DFT results

Task: estimate the DFT (PBE) result for a two-dimensional structure of InSbTe3 (strained -3% along both in-plane axes).
Answer: total energy per atom referenced to zero strain 14.81 meV atom⁻¹ and mean in-plane 2D stress (positive = tensile) -2.480 N/m

Task: estimate the PET-OMat-S (machine-learned potential) result for LuBa2Cu3O6 (P4/mmm, #123) ((110) plane strained biaxially by +2%, remaining dimensions unchanged).
Answer: total energy per atom referenced to zero strain 7.351 meV atom⁻¹ and mean in-plane stress σ∥ (positive = tensile) 3.735 GPa

Q: What does DFT (PBEsol) give for Zn7SSe6 (Imm2) (+2.4% uniaxial strain along [100])?
A: The total energy per atom referenced to zero strain is 2.890 meV atom⁻¹ and the tension-positive uniaxial stress is 1.851 GPa.

Task: estimate the CHGNet 0.3.0 (machine-learned potential) result for vacancy-ordered double perovskite cesium hexachlorostannate(IV) (Fm-3m, #225) ((001) in-plane biaxial strain of -2%).
Answer: total energy per atom referenced to zero strain 0.906 meV atom⁻¹ and mean in-plane stress σ∥ (positive = tensile) -0.224 GPa

Q: What does DFT (PBE) give for rhombohedral GeSe (R3m) (+2% biaxial strain in the (0001) plane)?
A: The total energy per atom referenced to zero strain is 5.450 meV atom⁻¹ and the mean in-plane stress σ∥ (positive = tensile) is 1.836 GPa.

Task: estimate the DFT (PBEsol) result for B2 MgPd (uniaxially strained by +3% along [001]) (remark: doubtful).
Answer: total energy per atom referenced to zero strain -3.356 meV atom⁻¹

Q: What does DFT (PBEsol) give for CuAu-I AlGaAs2 ((110) in-plane biaxial strain of +1.5%)?
A: The total energy per atom referenced to zero strain is 3.170 meV atom⁻¹ and the mean in-plane stress σ∥ (positive = tensile) is 1.487 GPa.

Q: What does MACE-MPA-0 (machine-learned potential) give for Cs2ZnSeSO6 (R-3m) (+1% biaxial strain in the (0001) plane, other dimensions held)?
A: The total energy per atom referenced to zero strain is 1.482 meV atom⁻¹ and the mean in-plane stress σ∥ (positive = tensile) is 1.269 GPa.

Task: estimate the DFT (LDA) result for SrHfCu10 (P6/mmm, #191) ((10-10) in-plane biaxial strain of -0.75%).
Answer: total energy per atom referenced to zero strain 0.883 meV atom⁻¹ and mean in-plane stress σ∥ (positive = tensile) -1.650 GPa

Task: estimate the revPBE result for Ni2AgSn (Fm-3m, #225) ((111) plane strained biaxially by +2.4%, remaining dimensions unchanged) (remark: doubtful: it includes the strain energy of another functional's geometry).
Answer: total energy per atom referenced to zero strain 3.173 meV atom⁻¹

Q: What does EAM (force field) give for CoNi2Al3 (P4/mmm) (-1% biaxial strain in the (001) plane)?
A: The total energy per atom referenced to zero strain is 1.489 meV atom⁻¹ and the mean in-plane stress σ∥ (positive = tensile) is -2.095 GPa.

Task: estimate the GFN1-xTB (tight binding) result for Sn2Ge5Si5 (P1) (+2.25% shear strain between [010] and [001]).
Answer: total energy per atom referenced to zero strain 0.958 meV atom⁻¹ and shear stress 0.564 GPa

Task: estimate the GFN1-xTB (tight binding) result for SiC (carborundum) (R-3m, #166) (uniaxially strained by -1.6% along [11-20]).
Answer: total energy per atom referenced to zero strain 3.130 meV atom⁻¹ and tension-positive uniaxial stress -5.388 GPa

Task: estimate the DFT (PBE) result for YIn2N3 (Immm, #71) ((001) plane strained biaxially by +1.6%, remaining dimensions unchanged).
Answer: total energy per atom referenced to zero strain 7.316 meV atom⁻¹ and mean in-plane stress σ∥ (positive = tensile) 5.675 GPa

Q: What does DFT (PBEsol) give for Co2Ni3Si10 (Immm, #71) ([100] axis strained by +3%, remaining dimensions unchanged)?
A: The total energy per atom referenced to zero strain is 9.922 meV atom⁻¹ and the tension-positive uniaxial stress is 8.213 GPa.

Task: estimate the MEAM (force field) result for MnCo4Ni3 (P-4m2) (+3% biaxial strain in the (100) plane).
Answer: total energy per atom referenced to zero strain 14.19 meV atom⁻¹ and mean in-plane stress σ∥ (positive = tensile) 6.489 GPa

Task: estimate the DFT (PBE) result for GeSiO4 (P6_3, #173) ((0001) in-plane biaxial strain of -2%).
Answer: total energy per atom referenced to zero strain 3.650 meV atom⁻¹ and mean in-plane stress σ∥ (positive = tensile) -1.491 GPa

Q: What does SevenNet-l3i5+D3(BJ) (machine-learned potential) give for InGaSSe (Pm) (+0.75% uniaxial strain along [100])?
A: The total energy per atom referenced to zero strain is 0.252 meV atom⁻¹ and the tension-positive uniaxial stress is 0.423 GPa.

Task: estimate the PET-OMat-S+D3(BJ) (machine-learned potential) result for SnSSe (Cm, #8) ((001) in-plane biaxial strain of -0.8%).
Answer: total energy per atom referenced to zero strain 1.298 meV atom⁻¹ and mean in-plane stress σ∥ (positive = tensile) -1.112 GPa

Q: What does PET-MAD-S 1.6 (machine-learned potential) give for ScAlO3 (R3m) (+2% uniaxial strain along [11-20])?
A: The total energy per atom referenced to zero strain is 2.685 meV atom⁻¹ and the tension-positive uniaxial stress is 4.112 GPa.

Task: estimate the MACE-MPA-0 (machine-learned potential) result for Li2AuP (P6_3/mmc, #194) ((0001) plane strained biaxially by +2.4%, remaining dimensions unchanged).
Answer: total energy per atom referenced to zero strain 9.435 meV atom⁻¹ and mean in-plane stress σ∥ (positive = tensile) 3.787 GPa

Q: What does LAK give for hexagonal diamond elemental silicon (P6_3/mmc, #194) ((10-10) plane strained biaxially by +1%, remaining dimensions unchanged)?
A: The total energy per atom referenced to zero strain is 3.084 meV atom⁻¹ and the mean in-plane stress σ∥ (positive = tensile) is 2.413 GPa.

Task: estimate the MACE-MPA-0 (machine-learned potential) result for spinel MgTi2O4 ((001) in-plane biaxial strain of +2%).
Answer: total energy per atom referenced to zero strain 5.295 meV atom⁻¹ and mean in-plane stress σ∥ (positive = tensile) 3.681 GPa

Q: What does DFT (PBEsol) give for Ba2InTaO6 (P4/mmm) (-1% biaxial strain in the (110) plane)?
A: The total energy per atom referenced to zero strain is 2.492 meV atom⁻¹ and the mean in-plane stress σ∥ (positive = tensile) is -2.914 GPa.